Calculated properties

formula & method & zero-phonon transition energy [eV] \\
\hline
C_B(-1,0) C_B(1,1) C_N(0,0) C_N(1,0) defect in hBN under (−1, −1)% strain & ΔSCF with r2SCAN (spin-purified singlet) & 2.244 \\